DFT results

Ag_3 cluster on β-Si3N4(10-10) with 4.5 NH2 and 4.5 NH groups per nm², minimum-energy configuration found, non-reacted with the surface by rev-vdW-DF2 (remark: the same calculation in r2SCAN+rVV10 missed its lab check) -> binding energy per atom relative to isolated adatoms (positive = bound) 1.06 eV, formation energy per atom relative to the bulk metal 1.17 eV, per-atom atomization energy of the supported cluster, to free atoms and the bare surface 1.60 eV
amorphous-phase HfF4, reaction Hf(NMe2)4* → Hf vacancy + Hf(NMe2)4(g) at a top Hf atom (originally bonded to 6 F), surface unit cell of 1.39 nm² by HSE06-D3(BJ)//r²SCAN+rVV10 (remark: not checked against measurements; a state may be metastable; one site of one small amorphous model) -> etch product desorption energy 2.56 eV